{"formula": "Mg2Hg3ZnS6", "sg": "P3m1, #156", "xc": "DFT (r2SCAN)", "calculated lowest direct band-gap energy E_dir [eV]": 0.872}